interstitial H in amorphous In-Ga-Zn oxide (In:Ga:Zn = 2:3:1), mean over sites; HISS (remark: a learned potential made the glass; leaves out levels buried in the valence band, so may be too shallow); occupied H single-particle level referenced to the conduction band edge, charge -1 -3.01 eV